DFT results

CaIn$_2$ (P6$_3$/mmc) (at a (0001) biaxial strain of -2.4%) was studied in LDA, where its N(E) within ~0.4 eV of E$_F$ equals 0.163 states/eV per atom.
CHf$_2$N$_4$Ti$_3$ (R3m) was studied in TPSS, where its N(E) within ~0.4 eV of E$_F$ equals 0.322 states/eV per atom.
CSi$_3$ (P-4m2) was studied in PBEsol, where its N(E) within ~0.4 eV of E$_F$ equals 0.139 states/eV per atom.
Se-site Sb (SbSe) (next to 3 Mo) in MoNbS$_2$Se$_2$ (P3m1) (substitution level 1/8) was studied in PBE+D3(BJ) (remark: doubtful), where its N(E) within ~0.4 eV of E$_F$ equals 0.513 states/eV per atom.
MoReSe$_8$W$_2$ (Pmm2) was studied in GFN1-xTB (tight binding) (remark: doubtful: it relaxed to a cell whose proportions differ from the given one's by over 8%), where its N(E) within ~0.4 eV of E$_F$ equals 0.246 states/eV per atom.
Within PBE, a (100)-oriented PdPtSi$_2$ surface (Pmn2$_1$) (d$_{slab}$ = 5.3 Å) is found to have a N(E) within ~0.4 eV of E$_F$ of 0.440 states/eV per atom.
The neutral P vacancy (VP) (next to 1 P) in AsMoP$_3$W (Cm) (36-atom simulation cell) was studied in PBEsol, where its N(E) within ~0.4 eV of E$_F$ equals 0.349 states/eV per atom.
Within PBEsol, LiMg$_6$MnO$_8$ (P4/mmm) is found to have a N(E) within ~0.4 eV of E$_F$ of 0.045 states/eV per atom, a spin polarization near E$_F$ of 42.12 % and a max. atomic spin moment m$_s$ of 3.143 μ_B.
Within GFN1-xTB (tight binding), C-site P (PC) (site 4 of 6) in C$_6$NbSi$_5$ (P3m1) (substitution level 1/24) is found to have a N(E) within ~0.4 eV of E$_F$ of 0.299 states/eV per atom.
Within r2SCAN, Li4Au2GaAs (Cm) is found to have a N(E) within ~0.4 eV of E$_F$ of 0.217 states/eV per atom.
The neutral N vacancy (VN) (next to 1 Hf, 3 Nb and 2 Ta) in HfN$_6$Nb$_4$Ta (Pm) (24-atom simulation cell) was studied in PBEsol, where its N(E) within ~0.4 eV of E$_F$ equals 0.319 states/eV per atom.
As$_2$BSc (Cm) was studied in r2SCAN, where its N(E) within ~0.4 eV of E$_F$ equals 0.220 states/eV per atom.
Ta-site Nb (NbTa) (6-fold site) in MoN$_2$Ta (P-6) (doped with 16.7% niobium) was studied in revPBE, where its N(E) within ~0.4 eV of E$_F$ equals 0.513 states/eV per atom.
Within rev-vdW-DF2, Zr-site Hf (HfZr) in MoS$_4$Zr (R3m) (substitution level 1/4) (remark: doubtful) is found to have a N(E) within ~0.4 eV of E$_F$ of 0.178 states/eV per atom.
Within PBE, a neutral interstitial C atom (C$_{\mathrm{i}}$) in Hf$_3$N$_4$Zr (I4/mmm) (32-atom simulation cell) is found to have a N(E) within ~0.4 eV of E$_F$ of 0.286 states/eV per atom.
Within r2SCAN, Ti5Ga4 (P63/mcm) (remark: doubtful: the average over energy may be far from the value at the Fermi level itself, and can even change the other way) is found to have a N(E) within ~0.4 eV of E$_F$ of 0.986 states/eV per atom.
Within PW91, Cu$_3$Ni (Pm-3m) is found to have a N(E) within ~0.4 eV of E$_F$ of 0.540 states/eV per atom.
Within PBE, Ta-site W (WTa) (next to 4 Nb and 4 Ta) in NbTa$_3$ (Fm-3m) (substitution level 1/24) is found to have a N(E) within ~0.4 eV of E$_F$ of 1.281 states/eV per atom.
Within PBEsol, Ni-site Co (CoNi) in GeNiPd (P4/nmm) (doped with 12.5% cobalt) is found to have a N(E) within ~0.4 eV of E$_F$ of 0.205 states/eV per atom.
B2 nickel monoaluminide (Pm-3m) was studied in PBEsol, where its N(E) within ~0.4 eV of E$_F$ equals 0.417 states/eV per atom.
Within r2SCAN, aluminum (Fm-3m) is found to have a N(E) within ~0.4 eV of E$_F$ of 0.392 states/eV per atom.
Ag-site Ni (NiAg) (next to 12 Ag) in Ag$_7$Li (Fm-3m) (substitution level 1/28) was studied in PBEsol, where its N(E) within ~0.4 eV of E$_F$ equals 0.311 states/eV per atom.
Neutral antisite Si on the Co sublattice (SiCo) (6-fold site) in Co$_7$Si$_6$Zr$_4$ (Im-3m) (34-atom simulation cell) was studied in r2SCAN, where its N(E) within ~0.4 eV of E$_F$ equals 0.627 states/eV per atom.
sulfur (Pm-3m) was studied in PW91, where its N(E) within ~0.4 eV of E$_F$ equals 0.443 states/eV per atom.
Within WC, a (100)-oriented IrPtSi$_2$ surface (Pmn2$_1$) (d$_{slab}$ = 3.5 Å) is found to have a N(E) within ~0.4 eV of E$_F$ of 0.612 states/eV per atom.
Sc-site Hf (HfSc) in Ga$_2$LiSc$_2$ (P4/mbm) (substitution level 1/12) was studied in PBE, where its N(E) within ~0.4 eV of E$_F$ equals 0.725 states/eV per atom.
Within LDA, Cl substituting for Se in a sheet of NbWS3Se (25% Cl) is found to have a N(E) within ~0.4 eV of E$_F$ of 0.406 states/eV per atom.
manganese disulfide (Pa-3) was studied in PBE, where its N(E) within ~0.4 eV of E$_F$ equals 0.431 states/eV per atom, its spin polarization near E$_F$ equals -93.66 % and its max. atomic spin moment m$_s$ equals 1.253 μ_B. When MnS2 (pyrite, Pa-3) is measured, the ordered moment is 5 μB (for Mn).
Within WC, neutral antisite Ti on the Ta sublattice (TiTa) in Si$_4$TaTi (F222) (36-atom simulation cell) is found to have a N(E) within ~0.4 eV of E$_F$ of 0.279 states/eV per atom.
CdLi$_2$Pd (Fm-3m) was studied in r2SCAN, where its N(E) within ~0.4 eV of E$_F$ equals 0.297 states/eV per atom.
Within r²SCAN+rVV10, Ge$_3$Y$_4$ (I-43d) is found to have a N(E) within ~0.4 eV of E$_F$ of 0.395 states/eV per atom.
Within GFN1-xTB (tight binding), a neutral Se vacancy in Nb2S3Se (P3m1) (24-atom cell) is found to have a N(E) within ~0.4 eV of E$_F$ of 0.972 states/eV per atom.